At the r2SCAN meta-GGA level, VRh6Zn (P4/mmm) shows a K0 of 249 GPa.
According to r2SCAN meta-GGA, HfTiCo2Sb2 (Pm) has an elastic stiffness C44 of 76.1 GPa, an elastic stiffness C55 of 76.7 GPa, an elastic stiffness C66 of 105 GPa, an elastic stiffness C15 of 0.3 GPa, an elastic stiffness C25 of 0.0 GPa and an elastic stiffness C35 of 0.0 GPa.
At the r2SCAN meta-GGA level, SrCuAu (P-6m2) shows a position of the reflectivity dip of 500 nm and a R at the reflectance dip of 43 %.
According to r²SCAN+U, CoMn2Ti3(PO4)6 (P1) has a d ln M/d ln V of 0.00 and a bulk modulus B of 128 GPa.
At the r2SCAN meta-GGA level, MgPt4Ga2Al (R-3m) shows a calculated SOC-corrected band gap of 0.00 eV.
According to r2SCAN meta-GGA, ZrMo2 (P63/mmc) has a perceptual lightness L* of 82, a CIE 1976 a* coordinate of 2, a color parameter b* of 2 and a chroma C* of 3.
At the r2SCAN meta-GGA level, NaAgBi2S4 (I-4m2) shows an electron density-of-states effective mass of 1.2 m₀, a CB effective density of states at room temperature of 3.5e+19 cm^-3, a spacing of the two lowest CBs of 0.04 eV, an effective mass of a hole (m*h) of 0.60 m₀, a mh* (DOS) of 2.1 m₀ and an effective density of states at the valence band edge at room temperature of 7.7e+19 cm^-3.
According to r²SCAN+U+rVV10, RbBa2Cr2Cl11 (I4/mmm) has a calculated min. direct gap of 2.76 eV.
At the r2SCAN meta-GGA level, Ag2SiS3 (C2/c) shows an effective mass of electrons of 0.23 m₀.
At the r²SCAN+U level, RbTlUCl6 (P-31c) shows a net magnetization of 0.070 T.
According to r2SCAN meta-GGA, YSnGe (Cmcm) has a ħω_p (intraband, unscreened) of 5.25 eV, a lowest principal unscreened plasma frequency of 3.23 eV, a lowest volume plasmon energy Ep of 14.71 eV, a −ε′/ε″ (633 nm) of 0.11, a solar absorptance at zero transmittance of 41 % and a T_vis of a 10 nm film of 28 %.
At the r2SCAN meta-GGA level, W2AlB2 (P4/mbm) shows a cell volume per atom of 10.8 Å^3/atom.
According to r²SCAN+U, nickel titanate (R3c) has a shear elastic modulus of 85.1 GPa, an elastic modulus (E) of 223 GPa, a Poisson's coefficient ν of 0.31, a D_calc of 5.08 g cm⁻³, a bulk modulus B of 198 GPa and a universal anisotropy factor AU of 0.10. Measurements on NiTiO3 (hexagonal, R-3) find a density of 5 g/cm³ (298 K).
According to r²SCAN+U, monoclinic ferric arsenate has an electron density-of-states effective mass of 27 m₀, a CB effective density of states at room temperature of 3.5e+21 cm^-3, a ΔE to next CB (same spin) of 0.00 eV, an effective mass of a hole (m*h) of 4.4 m₀, a mh* (DOS) of 5.2 m₀ and an effective density of states at the valence band edge at room temperature of 3e+20 cm^-3.
According to r2SCAN meta-GGA, ScIrH3 (Cmcm) has a calculated SOC-corrected band gap of 0.00 eV.
According to r2SCAN meta-GGA, Ta3VIr4 (P2/m) has an electric field gradient Vzz at V of -4.04 ×10²¹ V/m², a ηQ(V) of 0.05, a modulus of the vanadium nuclear quadrupole coupling e²Qq/h of 5.08 MHz and a highest-frequency V NQR line of 1.09 MHz.